Simulation summary

Q: What does PBE+D3(BJ) give for Li12Cl9I2Br in C2/m, #12?
A: The formation enthalpy is -1.8 eV atom⁻¹.

Q: What does DFT-PBE give for ZrSi3O8 in P2/m, #10?
A: The formation enthalpy is -2.6 eV atom⁻¹.